First-principles data

| formula | space group | theory | result |
|---|---|---|---|
| Mg3Fe4Mo6O24 | P-1 | r2SCAN+U shifted to the HSE06 gap | refractive index at 589 nm in a direction 42° from the b axis 2.28; refractive index at 589 nm in a direction 50° from the b axis 2.37; refractive index at 589 nm in a direction 36° from the a axis 2.44 |
| Rb6Si10O23 | P-62m | r2SCAN shifted to the HSE06 gap | real part of the refractive index at 589 nm with the electric field perpendicular to c 1.53; refractive index for 589 nm light polarised parallel to the c-axis 1.52 |
| AcB3O6 | Ibam | r2SCAN shifted to the HSE06 gap | index of refraction along a at a wavelength of 589 nm 1.68; index of refraction for b-polarized light (589 nm) 1.72; refractive index for 589 nm light polarised parallel to the c-axis 1.72 |
| Ti3O3N2 | Cm | r2SCAN shifted to the HSE06 gap | refractive index at 589 nm in a direction 44° from the a axis 2.71; refractive index at 589 nm at 43° to the c axis 2.83; index of refraction for b-polarized light (589 nm) 2.86 |